According to r2SCAN, Co27 Cr3 Pt10 [#187] has a magnetic moment of 1.3 μB/atom. At the r2SCAN level, Cs4 In1 Na1 Sn3 [#9] shows a mass density of 4.04 g cm⁻³, an E_hull (compound itself excluded from the hull) of -14 meV atom⁻¹ and an E_coh of 2.12 eV/atom. At the a test of r2SCAN's magnetic order (no splitting calculated) level, F1 Li1 Mn1 Mo1 O4 [#9] (remark: not an altermagnet) shows a mean AM spin splitting at the HSE06 level of 0.000 eV. According to r2SCAN, Ca3TiOS4 [Cm] has a volume per atom of 21 Å3/atom. According to r2SCAN, a (1 0 1)-oriented surface of Mn1 Mo3 [#123] has an electron work function of 3.9 eV. At the PBEsol+DMFT at 600 K with a fixed double counting, paramagnetic level, Fe3 Si1 Ti2 [#194] (double counting: fixed, bands: pbesol, kelvin: 600) shows an Eg (DMFT, paramagnetic) of 0.0 eV, a mass enhancement m*/m from DFT+DMFT of 2.00, a γ per formula unit (DMFT) of 65.9 mJ/(mol K²), a largest screened local moment along one axis from paramagnetic DMFT of 0.75 μ_B and a maximum root-mean-square z component of the instantaneous local moment in DMFT of 1.87 μ_B. According to r2SCAN, Ge3 Mo1 Ti4 [#140] has a calculated electronic band gap of 0.0 eV. At the r2SCAN level, Lu1 O7 Rb1 Sb2 [#46] shows a heat of formation of -2.2 eV/atom.